DFT results

DFT-r2SCAN run on Fe7Al2 (space group P-3m1) finished: interband part of Im ε(ω) at a photon energy of 3 eV = 13, interband part of Im ε(ω) at a photon energy of 5 eV = 6.1
DFT-r2SCAN run on Zr4Ru5Al (space group P4/mmm) finished: formation enthalpy = -0.72 eV/atom